Computed values

According to DFT (r2SCAN), In on Hf's site next to interstitial Li in monoclinic HfO2 in P21/c (in its lowest form at each charge) (remark: not checked against measurements) has a relaxation volume ΔV$_{rel}$ of the 0 charge state of 5.8 Å^3, a strain derivative of the formation energy in charge state 0 under tensile biaxial strain in the (001) plane of -76 meV/% and a dE_f/dε (uniaxial stress ∥ [100], tensile ε > 0, q = 0) of -56 meV/%.

At the DFT (r2SCAN) level, Be on Si's site next to Cl on C's site in 4H-SiC in P63mc (in its lowest form at each charge) (remark: not checked against measurements) shows a defect relaxation volume in charge state -1 at E$_F$ = E$_{VBM}$ of 9.3 Å^3, a relaxation volume in charge state -1 with the Fermi level at the conduction band minimum of 9.0 Å^3, a gradient of formation energy against tensile biaxial strain, (001) plane, charge -1, p-type limit (E$_F$ at VBM) of -229 meV/%, a minimum ∂E$_{form}$/∂ε over orientations, uniaxial tension along [100] with lateral relaxation, charge state -1, Fermi level at E$_v$ of -112 meV/% and a strain coefficient of the formation energy (tension positive) for uniaxial loading along [100] with free lateral relaxation, most positive over orientations, charge -1, Fermi level at E$_V$ of -62 meV/%.

According to DD-r2SCAN, a N dopant on an O site complexed with an Y dopant on an Al site (N$_{\mathrm{O}}$–Y$_{\mathrm{Al}}$) in sapphire (aluminium oxide) (minimum-energy configuration at every charge state) (remark: the pair may not be bound; not checked against measurements) has a defect relaxation volume in charge state -1 at E$_F$ = E$_{VBM}$ of 16.4 Å^3, a relaxation volume in charge state -1 with the Fermi level at the conduction band minimum of 8.4 Å^3, a gradient of formation energy against tensile biaxial strain, (001) plane, charge -1, p-type limit (E$_F$ at VBM) of -644 meV/%, a minimum ∂E$_{form}$/∂ε over orientations, uniaxial tension along [100] with lateral relaxation, charge state -1, Fermi level at E$_v$ of -234 meV/% and a strain coefficient of the formation energy (tension positive) for uniaxial loading along [100] with free lateral relaxation, most positive over orientations, charge -1, Fermi level at E$_V$ of -217 meV/%.

According to DD-r2SCAN, a Be dopant on a Ga site complexed with F in an interstitial position (Be$_{\mathrm{Ga}}$–F$_{\mathrm{i}}$) in α-gallium(III) nitride (minimum-energy configuration at every charge state) (remark: not checked against measurements) has a relaxation volume ΔV$_{rel}$ of the 0 charge state of 3.1 Å^3, a strain derivative of the formation energy in charge state 0 under tensile biaxial strain in the (001) plane of -123 meV/%, a strain sensitivity of the defect formation energy under [100] uniaxial tensile stress, signed minimum over orientations (q = 0) of -86 meV/% and a maximum ∂E$_{form}$/∂ε over orientations, uniaxial tension along [100] with lateral relaxation, charge state 0 of 43 meV/%.

At the hybrid DFT (HSE06) level, a Be dopant on a Ga site complexed with a Ca dopant on a Ga site (Be$_{\mathrm{Ga}}$–Ca$_{\mathrm{Ga}}$) in β-gallia in C2/m (minimum-energy configuration at every charge state) (remark: not checked against measurements) shows a defect relaxation volume in charge state -1 at E$_F$ = E$_{VBM}$ of 4.8 Å^3 and a relaxation volume in charge state -1 with the Fermi level at the conduction band minimum of -2.6 Å^3.

According to DD-r2SCAN, a F dopant on an O site complexed with an Y dopant on a Zr site (F$_{\mathrm{O}}$–Y$_{\mathrm{Zr}}$) in ordered Hf$_{0.5}$Zr$_{0.5}$O$_2$ in Pc (ordered alloy, lowest-energy configuration for each charge state) (remark: not checked against measurements) has a relaxation volume ΔV$_{rel}$ of the 0 charge state of 6.1 Å^3, a strain derivative of the formation energy in charge state 0 under tensile biaxial strain in the (001) plane of -106 meV/% and a dE_f/dε (uniaxial stress ∥ [100], tensile ε > 0, q = 0) of -31 meV/%.